DFT results

HSE run on SrBi2O4 [C2/m] finished: computed band gap = 2.7 eV
optB88-vdW run on Ta2WTi2C5 [P3m1] finished: computed band gap = 0.0 eV